Simulation summary

We ran ωB97M-V//ωB97X-D3(BJ) on the gas-phase dissociation AlMe2(NiPr2)⁺ → AlMe(NiPr2) + CH3⁺ (remark: not checked against measurements) and found that its energy of dissociation at 0 K is 6.20 eV.

When the gas-phase dissociation MgCl(NHMe)⁻ → Mg(NHMe)⁻ + Cl is calculated with ωB97M-V//ωB97X-D3(BJ) (remark: not checked against measurements), the energy of dissociation at 0 K is 4.37 eV.

When the gas-phase dissociation HfOBr2⁺ → HfOBr + Br⁺ is calculated with ωB97M-V//ωB97X-D3(BJ) (remark: not checked against measurements), the energy of dissociation at 0 K is 5.83 eV.

We ran ωB97M-V//ωB97X-D3(BJ) on ZrOCl₂⁺ → ZrCl₂⁺ + O (gas phase) (remark: not checked against measurements) and found that its energy of dissociation at 0 K is 4.14 eV.

We ran ωB97M-V//ωB97X-D3(BJ) on the gas-phase dissociation RuCp(SiH3)(CO)2⁺ → Ru(SiH3)(CO)2 + Cp⁺ (remark: not checked against measurements) and found that its energy of dissociation at 0 K is 5.14 eV.

When the gas-phase dissociation RhCp(thf)⁺ → RhCp⁺ + THF (thf: tetrahydrofuran) is calculated with ωB97M-V//ωB97X-D3(BJ) (remark: not checked against measurements), the energy of dissociation at 0 K is 1.76 eV.

When the gas-phase dissociation PH(CF3)⁺ (rearranged) → P(CF3)⁺ (rearranged) + H is calculated with ωB97M-V//ωB97X-D3(BJ) (remark: not checked against measurements), the energy of dissociation at 0 K is 3.05 eV.

When the gas-phase dissociation CF2ICF2I⁻ (in loosely held pieces) → CF2ICF2⁻ (as loosely held pieces) + I (parent molecule: tetrafluoro-1,2-diiodoethane) is calculated with ωB97M-V//ωB97X-D3(BJ) (remark: not checked against measurements), the energy of dissociation at 0 K is 0.95 eV.